Computed values

monoclinic calcium bromide chloride in P2/m (-2.4% biaxial strain parallel to (001)) was studied in DFT (PBE), where its electron effective mass equals 0.75 m_0.
orthorhombic BaAg$_{2}$ZrTe$_{4}$ (barium silver zirconium telluride) in Cmm2 (under an applied pressure of 1 GPa) was studied in HSE06@PBE, where its calculated energy band gap equals 1.7 eV.
Al6Te2Se3S in Cm was studied in PET-OMAD-S+D3(BJ) (machine-learned potential), where its cell volume per atom equals 25 Å³/atom.
Sc5Al3N8 in P2/m (Pm order with 54% unlike pairs) was studied in optB88-vdW (remark: doubtful: it includes the strain energy of another functional's geometry), where its total energy minus that of the Pm configuration in which 33% of pairs are unlike equals 52.59 meV atom⁻¹.
tetragonal ordered Ga$_{0.2}$Al$_{0.8}$P in I-4m2 (-0.5% biaxial strain parallel to (001)) was studied in DFT (PBE), where its frequency of the lowest Γ-point optical mode (negative values denote imaginary frequencies) equals 85.97 cm^-1, its orientationally averaged electronic relative permittivity ε$_{r}$,∞ equals 8.595 and its directionally averaged long-wavelength refractive index equals 2.932.
Gd2SeP in R-3m was studied in DFT (PBE) (remark: doubtful), where its near-Fermi-level density of states (DOS, window half-width ≈ 0.2 eV) equals 0.527 states/eV per atom.
PbSrF2I2 in R-3m was studied in PET-MAD-S 1.6+D3(BJ) (machine-learned potential), where its compression modulus equals 21 GPa.
Within PW91, B2 MgAg is found to have a near-Fermi-level density of states (DOS, window half-width ≈ 0.2 eV) of 0.285 states/eV per atom and an average band velocity magnitude at E$_{F}$ of 12.80 10⁵ m/s.
Zn2GaIn3O8 in R-3m (+1.2% biaxial strain in the (0001) plane) was studied in r2SCAN meta-GGA, where its strain perpendicular to the (0001) plane equals -0.903 %.
ReMoO6 in Amm2 was studied in DFT-LDA, where its calculated energy band gap equals 0.0 eV.
Within PET-OMAD-S (machine-learned potential), trigonal Ga$_{2}$CS in P3m1 is found to have a C44 of 36.35 GPa, a Poisson's ratio (Hill) of 0.242, a v$_{L}$ (polycrystal) of 5.833 km/s, a polycrystalline transverse sound velocity of 3.405 km/s and a Debye temperature from elastic wave velocities of 448.0 K.
Within DFT (PBE), PtBi2 in P31m (-2% biaxial strain in the (0001) plane) (remark: doubtful) is found to have an E$_{strain}$ of 7.020 meV atom⁻¹.
Within HSE06@PBE, a two-dimensional (2D) nanosheet of SnZrF$_{6}$ (tin zirconium fluoride) (biaxially strained in plane by -1%) is found to have a calculated direct band gap of 6.431 eV.
Within DFT (PBE), monoclinic AuZnGaAs$_{2}$ (gold zinc gallium arsenide) in P2/m is found to have a calculated energy band gap of 0.0 eV.
Cs2GeCl3I3 in R3m was studied in DFT (PBE), where its cell volume per atom equals 40 Å³/atom.
Within DFT-LDA, rhombohedral SnBiSbS$_{4}$ in R3m is found to have a compression modulus of 50 GPa.